Simulation summary

* TiN (100), bare, reaction [C5H7O2]* + Zr(NMe2)4 → NMe2* + [C5H7O2]Zr(NMe2)3* (Zr(NMe2)4 = tetrakis(dimethylamido)zirconium) at a full inhibitor layer of acetylacetone (enol) (bound by Hacac → C5H7O2* + ½ H2; 3.4 per nm²), less one molecule per cell,, 1.78 nm² periodic slab, gas held at 10 Pa: transition-state theory on r2SCAN+rVV10 (remark: not checked against measurements; from a constrained structure, not a true saddle; the top may be a constrained point on the way into the layer; with estimated vibrations) Arrhenius Ea of the reaction from the adsorbed state at 250 °C 1.54 eV, decadic logarithm of the rate coefficient in s⁻¹ for reaction out of the adsorbed state at 250 °C -7.4, log₁₀ of the forward reaction rate per surface site (s⁻¹) at 250 °C, back reaction ignored -15.8
* Co native oxide surface model: wurtzite CoO(0001), 5.7 OH/nm², all bridging, reaction C3H9Si* + H2O → C3H10OSi + H* at a full inhibitor layer of (dimethylamino)trimethylsilane (bound by SiMe3(NMe2) + H* → SiC3H9* + C2H7N; 2.8 per nm²), surface cell area 1.40 nm²: optB88-vdW//r2SCAN+rVV10 (remark: r2SCAN+rVV10 missed its lab check on layers' densities and losses; a higher saddle may lie on the way; a lower path may exist; the saddle covers only part of the step; this method nearly closes the oxide's gap) transition-state energy referenced to the reactants at infinite separation 0.77 eV
* bare CoSi2(111), ending in a Si-Co-Si trilayer, reaction MoCl5 → MoCl4* + Cl* at a full inhibitor layer of aniline (bound by aniline → C6H6N* + H*; 3.6 per nm²), 1.10 nm² cell, gas at 10 Pa: transition-state theory on optB88-vdW//r2SCAN+rVV10 (remark: not checked against measurements; an unconfirmed saddle; the adsorbed precursor is ionized, so this holds only at about one per cell; with estimated vibrations) Arrhenius Ea of the reaction from the adsorbed state at 400 °C 0.66 eV, decadic logarithm of the rate coefficient in s⁻¹ for reaction out of the adsorbed state at 400 °C 6.3, log₁₀ of the forward reaction rate per surface site (s⁻¹) at 400 °C, back reaction ignored 1.7
* clean W(110), H2O adsorbed on a full inhibitor layer of (dimethylamino)dimethyl(octyl)silane (bound by SiMe2(nOct)(NMe2) → SiC11H26N* + CH3*; 1.3 per nm²), surface cell area 1.48 nm²: r2SCAN+rVV10 shortest distance from the molecule's O to the surface's W 2.47 Å, adsorption-induced elongation of the molecule's longest-stretched O-H bond 4 %, net Bader charge of the adsorbed molecule -0.10 e
* Si(110):H with one Si–H bond per top-layer atom, Ge2H6 adsorbed, surface cell area 1.25 nm²: transition-state theory on ωB97M-V//r2SCAN+rVV10 (remark: not checked against measurements) log10 k_des (k_des in s⁻¹) for desorption of the intact molecule at 150 °C 12.8
* amorphous HfO2 surface with an OH density of 6.7 nm⁻², reaction O-H* + Si3H8 → O-SiH(SiH3)2* + H2, surface cell area 1.19 nm²: rev-vdW-DF2//r2SCAN+rVV10 (remark: r2SCAN+rVV10 missed its lab check on barriers; one patch of a glass that a learned potential made) activation barrier from the adsorbed state 1.01 eV, transition-state energy referenced to the reactants at infinite separation 0.36 eV
* bare C54-TiSi2(001) slab, reaction Ru(EtCp)(dmpd) → Ru(EtCp)* + dmpd* (Ru(EtCp)(dmpd) = (2,4-dimethylpentadienyl)(ethylcyclopentadienyl)ruthenium), surface cell area 1.57 nm²: rev-vdW-DF2//r2SCAN+rVV10 (remark: r2SCAN+rVV10 missed its lab check on barriers; a higher saddle may lie on the way; the saddle may be that of another motion; the slab has a lower form) transition-state energy referenced to the reactants at infinite separation -1.98 eV
* disordered RuO2 layer on Ru(0001), with 3.8 OH per nm² (a model of ruthenium's native oxide), reaction C6H6N* + H2O → aniline + OH* at a full inhibitor layer of aniline (bound by aniline + OH* → C6H6N* + H2O; 3.8 per nm²), 1.57 nm² cell: optB88-vdW//r2SCAN+rVV10 (remark: r2SCAN+rVV10 missed its lab check on layers' densities and losses; its electronic state is in doubt; one patch of a glass that a learned potential made) energy of the adsorbed products relative to the separated reactants 0.12 eV, reaction energy to the fully separated products, referenced to the separated reactants 0.97 eV
* amorphous Si3N4 with 4.3×10¹⁴ cm⁻² NH2 and 4.3×10¹⁴ cm⁻² NH, HfCl4 adsorbed on a full inhibitor layer of phenol (bound by phenol → C6H5O* + H*; 1.7 per nm²), less one molecule per cell,, surface cell area 1.16 nm²: transition-state theory on rev-vdW-DF2//r2SCAN+rVV10 (remark: not checked against measurements; one patch of a glass that a learned potential made; the slab has a lower form; with estimated vibrations) Arrhenius desorption activation energy of the intact molecule at 250 °C 1.77 eV, log10 k_des (k_des in s⁻¹) for desorption of the intact molecule at 150 °C -2.3, log10 k_des (k_des in s⁻¹) for desorption of the intact molecule at 250 °C 1.8, log10 k_des (k_des in s⁻¹) for desorption of the intact molecule at 350 °C 4.5
* bare Ru(0001), tetrakis(dimethylamido)hafnium adsorbed on a full inhibitor layer of diethyl disulfide (bound by Et2S2 → 2 C2H5S*; 2.5 per nm²), less one molecule per cell,, 1.57 nm² cell: transition-state theory on rev-vdW-DF2//r2SCAN+rVV10 (remark: not checked against measurements; with estimated vibrations) log10 k_des (k_des in s⁻¹) for desorption of the intact molecule at 150 °C 12.3
* amorphous MoO3 with 4.1 OH per nm² (a model of molybdenum's native oxide), MoCl5 adsorbed on a full inhibitor layer of bis(dimethylamino)dimethylsilane (bound by SiMe2(NMe2)2 + H* → SiC4H12N* + C2H7N; 2.0 per nm²), 1.46 nm² cell: optB88-vdW//r2SCAN+rVV10 (remark: not checked against measurements; a structure isn't fully relaxed; one patch of a glass that a learned potential made) molecular E_ads, negative for exothermic adsorption -0.92 eV
* OH-terminated a-WO3 (4.1 OH/nm²) as a model for tungsten native oxide, tetrakis(dimethylamido)molybdenum adsorbed, surface cell area 1.46 nm²: r2SCAN+rVV10 (remark: one patch of a glass that a learned potential made) shortest distance from the molecule's Mo to the surface's O 2.14 Å, shortest distance from the molecule's N to the surface's W 2.21 Å, adsorption-induced elongation of the molecule's longest-stretched Mo-N bond 9 %, net Bader charge of the adsorbed molecule 0.64 e
* SiOCH model surface of methylated a-SiO2 (2.8 Si-CH3/nm², 1.4 OH/nm²), dicobalt hexacarbonyl tert-butylacetylene adsorbed, surface cell area 1.45 nm²: ωB97M-V//r2SCAN+rVV10 (remark: not checked against measurements; its electronic state is in doubt; one patch of a glass that a learned potential made; the slab may have a lower form) molecular E_ads, negative for exothermic adsorption -0.82 eV
* bare cubic TaN(100), distorted, reaction Hf(NMe2)4 → Hf(NMe2)3* + NMe2* (Hf(NMe2)4 = tetrakis(dimethylamido)hafnium) at a full inhibitor layer of acetic acid (bound by AcOH → C2H3O2* + ½ H2; 5.2 per nm²), less one molecule per cell,, 1.54 nm² cell: r2SCAN+rVV10 (remark: not checked against measurements; an unconfirmed saddle; the ideal slab's distortion is peculiar to this cell) TS energy on the inhibited surface relative to that on the uninhibited surface, each at its best site 4.53 eV
* clean Rh(111), reaction [C4H9S]* + MoCl5 → Cl* + [C4H9S]MoCl4 at a full inhibitor layer of butanethiol (bound by BuSH → C4H9S* + ½ H2; 7.0 per nm²), 0.99 nm² periodic slab, gas held at 10 Pa: transition-state theory on r2SCAN+rVV10 (remark: not checked against measurements; a surface atom is drawn up, over an unknown barrier; an inhibitor lifts off the surface, over an unknown barrier; from a constrained structure, not a true saddle; r2SCAN+rVV10's magnetism here may be an artefact; the adsorbed precursor is ionized, so this holds only at about one per cell; with estimated vibrations) Arrhenius Ea of the reaction from the adsorbed state at 400 °C 3.96 eV, log10 of the prefactor of the reaction from the adsorbed state in s⁻¹ at 400 °C 11.6, decadic logarithm of the rate coefficient in s⁻¹ for reaction out of the adsorbed state at 400 °C -18.0
* bare Co(0001), reaction Ru(acac)3 → C15H20O6Ru* + H* (by C-H scission; Ru(acac)3 = tris(acetylacetonato)ruthenium), 1.47 nm² cell: optB88-vdW//r2SCAN+rVV10 (remark: r2SCAN+rVV10 missed its lab check on barriers; a higher saddle may lie on the way) transition-state energy referenced to the reactants at infinite separation -1.29 eV
* amorphous InGaZnO4 with 6.9 OH per nm², tetrakis(ethylmethylamido)hafnium adsorbed, 2.33 nm² cell: transition-state theory on HSE06-D3(BJ)//r2SCAN+rVV10 (remark: not checked against measurements; includes a rearrangement of the surface; one patch of a glass that a learned potential made; the adsorbed molecule has a nearly broken bond; the slab has a lower form) Arrhenius desorption activation energy of the intact molecule at 250 °C 2.42 eV, log10 k_des (k_des in s⁻¹) for desorption of the intact molecule at 150 °C -6.5, log10 k_des (k_des in s⁻¹) for desorption of the intact molecule at 250 °C -1.0, log10 k_des (k_des in s⁻¹) for desorption of the intact molecule at 350 °C 2.7, log10 k_des (k_des in s⁻¹) for desorption of the intact molecule at 450 °C 5.4
* clean Cu(111), reaction SiMe2Cl2 → SiMe2Cl* + Cl* (SiMe2Cl2 = dichlorodimethylsilane), 0.88 nm² periodic slab, gas held at 10 Pa: transition-state theory on rev-vdW-DF2//r2SCAN+rVV10 (remark: this method missed its lab check on sticking probabilities; the product can fall back, so it assumes a further step that takes 1 s) log10 of the net rate per site in s⁻¹ at 150 °C, for this reaction in the absence of competing ones -6.5, log10 of the net rate per site in s⁻¹ at 250 °C, for this reaction in the absence of competing ones -6.1, log10 of the net rate per site in s⁻¹ at 350 °C, for this reaction in the absence of competing ones -7.0, log10 of the net rate per site in s⁻¹ at 450 °C, for this reaction in the absence of competing ones -7.7
* NH2/OH/NH-terminated amorphous Si2N2O (1.7, 3.4 and 3.4 groups/nm², respectively), tetrakis(dimethylamido)hafnium adsorbed on a full inhibitor layer of (dimethylamino)trimethylsilane (bound by SiMe3(NMe2) + H* → SiC3H9* + C2H7N; 2.5 per nm²), surface cell area 1.18 nm²: ωB97M-V//r2SCAN+rVV10 (remark: not checked against measurements; one patch of a glass that a learned potential made; the slab has a lower form) molecular E_ads, negative for exothermic adsorption -0.84 eV
* Si0.5Ge0.5(100) with Si–Ge dimers each carrying OH on the Si and H on the Ge, the OH alternating sides along the row, reaction Ge-H* + MoO2Cl2 → Ge-(MoO2Cl2·H)*, surface cell area 1.22 nm²: optB88-vdW//r2SCAN+rVV10 (remark: r2SCAN+rVV10 missed its lab check on barriers; one random arrangement of the alloy) transition-state energy referenced to the reactants at infinite separation -0.25 eV
* product state of O-H* + Ru(cymene)(chd) → O-Ru(cymene)(chd·H)* on amorphous Ta2O5 with 4.7 OH per nm², reaction Ru(cymene)(chd·H)* + H2 → Ru(chd·H)(H2)* + cymene (with the co-reactant's H-H bond parted), 1.27 nm² periodic slab, gas held at 10 Pa: transition-state theory on rev-vdW-DF2//r2SCAN+rVV10 (remark: not checked against measurements; a lower path may exist; an approximate top, which may be no true saddle; an unconfirmed saddle; one patch of a glass that a learned potential made; the slab has a lower form; with estimated vibrations) decadic logarithm of the rate coefficient in s⁻¹ for reaction out of the adsorbed state at 250 °C 0.7
* hexagonal-phase La2O3(0001) hydroxylated to 10.0 OH groups/nm², reaction [C4H9S]* + Ru(tmm)(CO)3 → [C4H9S]Ru(tmm)(CO)2* + CO (Ru(tmm)(CO)3 = tricarbonyl(trimethylenemethane)ruthenium) at a full inhibitor layer of butanethiol (bound by BuSH + OH* → C4H9S* + H2O; 5.8 per nm²), less one molecule per cell,, surface cell area 1.20 nm²: HSE06-D3(BJ)//r2SCAN+rVV10 (remark: not checked against measurements; other bonds change too; the slab has a lower form; the surface has many forms, and lower ones may exist) energy of the adsorbed products relative to the separated reactants 1.81 eV, reaction energy to the fully separated products, referenced to the separated reactants 1.85 eV
* clean Pt(111), reaction Ru(cymene)(chd) → Ru(chd)* + cymene* (Ru(cymene)(chd) = (1,3-cyclohexadiene)(p-cymene)ruthenium), surface cell area 1.07 nm²: rev-vdW-DF2//r2SCAN+rVV10 (remark: r2SCAN+rVV10 missed its lab check on barriers; from a constrained structure, not a true saddle; its electronic state is in doubt) transition-state energy referenced to the reactants at infinite separation -2.06 eV
* clean Ir(111), bis(ethylcyclopentadienyl)ruthenium adsorbed, surface cell area 1.02 nm²: r2SCAN+rVV10 (remark: crowded by its periodic images; the adsorbed molecule has a nearly broken bond) shortest distance from the molecule's Ru to the surface's Ir 2.49 Å, shortest distance from the molecule's C to the surface's Ir 2.10 Å, adsorption-induced elongation of the molecule's longest-stretched Ru-C bond 109 %, net Bader charge of the adsorbed molecule 0.14 e